Computed values

Crystal; Symmetry; System; Method; Mean atomic volume [Å3/atom]
La5Ru3In2; I213; -; r²SCAN; 26.0
HgWI6; P-3; -; r2SCAN+rVV10; 42.7
HfZr2O6; #14; -; r²SCAN; 11.7
YZrAsS5; #4; -; r2SCAN+rVV10; 20.3
CaMg5Bi3; P-3m1; -; r²SCAN; 28.8
Sr2Y2O5; P21/m; -; r²SCAN; 15.3
Fe7Co8Sn; #221; -; r²SCAN; 11.9
HgTeS3; #144; -; r²SCAN; 26.7
GeMoO4; #38; -; r²SCAN; 11.5
LiLaGe; F-43m; no spin; r²SCAN; 23.4
Ca3YAlSb4; #62; NM calculation; r²SCAN; 30.1
Au2CmBr5; #141; -; r2SCAN+rVV10; 37.9
AuGeP; #198; -; r2SCAN+rVV10; 18.0
CaMn2Fe14O24; #8; -; r2SCAN+U; 11.3
Si3BN5; R-3; -; r2SCAN+rVV10; 10.0
Eu2Y2Se5; #55; -; r²SCAN; 28.2